First-principles data

crystal & space group & case & functional & remark & result & measured \\
\hline
monoclinic C$_{14}$H$_{24}$Ge$_{2}$ & C2/m, monoclinic & - & HISS & - & calculated minimum direct band gap 6.180 eV; hole effective mass (harmonic mean over directions) 2.852 m_0 & - \\
orthorhombic SiSe2 & Ibam & -1.5% biaxial strain in the (001) plane & rev-vdW-DF2 & - & calculated minimum direct band gap 1.625 eV & - \\
rhombohedral intermetallic Ti$_{2}$V$_{3}$Rh & R-3m, rhombohedral & keeping the Hf$_{2}$V$_{3}$Rh lattice & HSE06 hybrid DFT & - & elastic stiffness constant C$_{33}$ 231.6 GPa; elastic stiffness constant C$_{44}$ 79.48 GPa; Poisson's ratio (Voigt–Reuss–Hill average) 0.284; v$_{L}$ (polycrystal) 6.013 km s⁻¹; v$_{t}$ (polycrystal) 3.300 km s⁻¹; θ$_{D}$ from the mean sound velocity 434.4 K & - \\
rhombohedral Cd$_{3}$BeSe$_{4}$ (cadmium beryllium selenide) & R3m, rhombohedral & - & evGW0@PBEsol & - & calculated band gap E$_{g}$ 1.7 eV & - \\
monoclinic TaPt$_{2}$Se$_{3}$Te$_{3}$ & Cm, monoclinic & at a pressure of 2 GPa & rVV10 & - & cell volume per atom 25 Å^3/atom & - \\
chalcopyrite CuBSe$_{2}$ & - & at a pressure of 6 GPa & r2SCAN meta-GGA & - & hole effective mass (harmonic mean over directions) 0.375 m_0 & - \\
cubic Cs$_{2}$NaFeBr$_{6}$ (cesium sodium iron bromide) & Fm-3m, cubic & - & DFT (PBEsol) & not the ground state; doubtful & conduction-band effective mass 2.24 m_0 & - \\
monoclinic intermetallic Y$_{4}$Ru$_{4}$Ga & C2/m, monoclinic & - & HSE06 hybrid DFT & - & calculated band gap E$_{g}$ 0.0 eV & - \\
cubic KFeO$_{3}$ (potassium iron oxide) & Pm-3m, cubic & ↑↑ spin arrangement & DFT-LDA & - & net spin moment 0.7 Bohr magnetons per atom & - \\
hexagonal intermetallic NbCo$_{2}$ & P6$_{3}$/mmc, hexagonal & ε$_{biax}$ = -3% in the (10-10) plane & r2SCAN meta-GGA & - & calculated band gap E$_{g}$ 0.0 eV & unstrained NbCo2 (MgCu2 type, Fd-3m): band gap = 0 eV (a metal, no gap) \\
tetragonal intermetallic LuNiGa$_{5}$ & P4/mmm, tetragonal & ε$_{biax}$ = +1.5% in the (001) plane & HSE06 hybrid DFT & - & electronic DOS in a window of about ±0.2 eV centered on the Fermi energy 0.338 states/eV per atom; E(ε) − E(0) 4.246 meV atom⁻¹; average in-plane stress (tensile positive) 2.618 GPa & - \\
orthorhombic intermetallic Co$_{3}$Fe & Pmmn, orthorhombic & - & DFT (PBEsol) & - & electronic DOS in a window of about ±0.2 eV centered on the Fermi energy 1.162 states/eV per atom; spin polarisation in the vicinity of the Fermi level -50.57 %; largest single-site spin moment (m$_{max}$) 2.452 Bohr magnetons & - \\